DFT results

With HSE, we obtain for monoclinic Nb₃Sb₃O₁₃ (Cm) a total magnetic moment per atom of 0.00 μ_B/atom.